Formula & Symmetry & System & Functional & Remark & Result \\
\hline
monoclinic ReW₃S₂Se₆ & Pm & - & r2SCAN+rVV10 & doubtful: the cell's symmetry or starting geometry may have kept it from a lower structure & DOS near E$_F$ (about ±0.4 eV) 0.194 states/eV per atom \\
Hf$_2$ZrAgN & P2/m & As at the N position (AsN), sublattice concentration 1/6 & r2SCAN meta-GGA & - & DOS near E$_F$ (about ±0.4 eV) 0.507 states/eV per atom \\
V$_2$MoAl & P4$_2$/mmc & Cr at the Mo position (Cr$_\text{Mo}$), sublattice concentration 1/8 & HSE06 hybrid DFT & - & DOS near E$_F$ (about ±0.4 eV) 0.708 states/eV per atom \\
Ba$_2$Mg$_4$Sn$_3$Sb & P$\bar{4}$m2 & neutral Sb-on-Mg antisite (SbMg) (site 1 of 3), 40 atoms/cell & r2SCAN+SOC & doubtful & DOS near E$_F$ (about ±0.4 eV) 0.176 states/eV per atom \\
Sr2Ga3 & Cmcm & neutral Sr vacancy (7-fold site), 50-atom cell & r2SCAN meta-GGA & - & DOS near E$_F$ (about ±0.4 eV) 0.562 states/eV per atom \\
BaAu2Ga2 & P4/nmm & Al substituting for Ga (4-fold site), 1 in 16 & optB88-vdW & - & DOS near E$_F$ (about ±0.4 eV) 0.545 states/eV per atom \\
Ti3Ag3S8 & R-3m & - & BLYP & - & DOS near E$_F$ (about ±0.4 eV) 0.362 states/eV per atom \\
Hf2CS & R3m & N substituting for S, 6.25% N & r2SCAN+D3(BJ)-ATM & - & DOS near E$_F$ (about ±0.4 eV) 0.099 states/eV per atom \\
NpCo$_2$ & Fd$\bar{3}$m & - & DFT (PBEsol) & doubtful & DOS near E$_F$ (about ±0.4 eV) 2.042 states/eV per atom \\
ZrNbCo$_4$ & F$\bar{4}$3m & neutral Nb vacancy (VNb), 24 atoms/cell & DFT (PBEsol) & - & DOS near E$_F$ (about ±0.4 eV) 1.387 states/eV per atom; spin polarisation in the vicinity of the Fermi level -5.60 %; total magnetization of the cell 2.235 Bohr magnetons; max. atomic spin moment m$_s$ 0.353 Bohr magnetons \\
WPt$_2$ & Immm & - & WC & - & DOS near E$_F$ (about ±0.4 eV) 0.524 states/eV per atom \\
In$_2$Al$_2$N$_3$P & P3m1 & - & r2SCAN meta-GGA & - & DOS near E$_F$ (about ±0.4 eV) 0.129 states/eV per atom \\
CaY$_2$Au$_3$ & P4/mmm & Ni at the Au position (NiAu) (14-fold site), sublattice concentration 1/12 & DFT (PBEsol) & - & DOS near E$_F$ (about ±0.4 eV) 0.609 states/eV per atom \\
HfZr4Zn3 & P4/mmm & Ta substituting for Zr (next to 4 Hf, 4 Zn and 4 Zr), 1 in 16 & DFT (PBEsol) & - & DOS near E$_F$ (about ±0.4 eV) 0.824 states/eV per atom \\
Y3Ga2Sn2 & C2/m & - & r2SCAN meta-GGA & - & DOS near E$_F$ (about ±0.4 eV) 0.548 states/eV per atom; Voigt–Reuss–Hill shear modulus 39.86 GPa; Young's modulus (Voigt–Reuss–Hill average) 100.6 GPa; ν$_{VRH}$ 0.262; aggregate compressional wave velocity V$_P$ 4.480 km/s; S-wave velocity of the polycrystalline material 2.543 km/s \\
ZrCu$_6$Ga$_6$ & C2/m & neutral Ga-on-Cu antisite (GaCu) (site 1 of 2), 26 atoms/cell & HSE06 hybrid DFT & - & DOS near E$_F$ (about ±0.4 eV) 0.187 states/eV per atom \\